PET-OMat corrected by r2SCAN, by classical dynamics gives NaCrTiO4 (P21/m, No. 11) a log10 of the Na tracer diffusion coefficient (or its upper bound) at 600 K with 2% Na vacancies, from MD with a DFT-corrected potential of -5.65 cm²/s and a base-10 logarithm of the partial ionic conductivity of sodium at 600 K with 2% of Na sites unoccupied (value or upper bound) of -0.89 log₁₀ of S/cm.
PET-MAD corrected by r2SCAN, by classical dynamics gives NaCoTiO4 (Pmmn, No. 59) (element: Na, temperature: 600, vacancies: 2) a log10 of the Na tracer diffusion coefficient (or its upper bound) at 600 K with 2% Na vacancies, from MD with a DFT-corrected potential of -5.03 cm²/s, a base-10 logarithm of the partial ionic conductivity of sodium at 600 K with 2% of Na sites unoccupied (value or upper bound) of -0.02 log₁₀ of S/cm and an activation energy for Na diffusion with 2% Na vacancies from MD with a DFT-corrected potential of 0.18 eV.